DFT results

At the HSE06 level, oxygen vacancy in amorphous indium–zinc oxide (In:Zn atomic ratio 1:2) (site-averaged (9 sites), O site coordinated by 1 In + 3 Zn) (remark: a learned potential made the glass; not checked against measurements) shows a lowest single-hop barrier (charge +2, the vacancy moves) of 0.64 eV. According to r2SCAN+rVV10, a Ru atom (bonded to 7 C, and to N and Si of the surface) of intact adsorbed Ru(EtCp)2 on pristine β-Si₃N₄(0001) (0.67 nm⁻² coverage) (remark: the surface is metastable, as it has a lower form; partly dissociated, with a bond stretched by over 18%) has a shortest bond length Ru-C of 2.12 Å, a longest bond length Ru-C of 2.45 Å, a bond length Ru-N (to the surface) of 2.18 Å, a bond length Ru-Si (to the surface) of 2.36 Å and a height above the adsorbate-free surface's top heavy atom of 1.5 Å. At the TASK on r2SCAN geometries level, Ge-doped GaP (F-43m, 6.25% of P sites substituted, 1.5×10²¹ cm⁻³) (periodic dopants in charge state q = 0, undoped lattice parameters from r2SCAN, w/o SOC) (remark: the same calculation in HSE06 missed its lab check) shows a theoretical change in the band gap on doping (between the host-like band edges) of -0.252 eV. At the PBEsol on HSE06 geometries level, Ir_{Si} in 3C-carborundum (3C polytype, charge 0, spin 1/2, about Cs symmetry, nucleus: Ir with 4 C at 1.99 to 2.00 Å, part of the defect and with the most spin) (remark: transition-metal guests' couplings missed their lab check; probably depends on the cell's size; the orbital term is left out, and may be large; the isotropic part lacks core polarization) shows an axial ¹⁹³Ir hyperfine coupling b (A∥ = a + 2b) of 7.70 MHz. At the HSE06 on r2SCAN geometries level, a Zn atom (bonded to 4 O at 1.92 to 2.20 Å) in gallium zinc oxide (amorphous, 5 Ga per 1 Zn) (no defects, quench #4) (remark: such values missed their lab check; a learned potential made the glass) shows a quadrupole coupling C_Q of ⁶⁷Zn of 45.5 MHz. According to r2SCAN+rVV10, the etch step (*Si)(*SiH)2Si• + SF4(g) → (*Si)(*SiH)2SiF + SF3(g) (the dangling bond taking F from SF4) on Si(110), with one H on each top Si atom (1.25 nm² cell) (remark: its k-points omit Γ, so the gap may be too wide) has a highest occupied level of the slab (before the step, relative to vacuum) of -5.07 eV and a lowest unoccupied level of the slab (before the step, relative to vacuum) of -3.87 eV. At the PBEsol level, Zr-site Au at an ⟨a⟩ edge dislocation of the prismatic slip system in zirconium (Zr) (P6₃/mmc) (Burgers vector b = 1/3⟨11-20⟩, dislocation line ∥ [0001], glide plane (11̄00), defect spacing along the line 10.2 Å) (remark: the same calculation in r2SCAN missed its lab check in other metals) shows a binding energy to the dislocation (positive if they attract) of 0.66 eV. According to r2SCAN+rVV10 with HSE06 band edges, As_{Pb} in galena (lead monosulfide) (using elemental reference phases for the atomic chemical potentials) (remark: not checked against measurements) has a formation energy with Fermi level in mid gap of 1.67 eV and a most stable charge with Fermi level in mid gap of 1 e.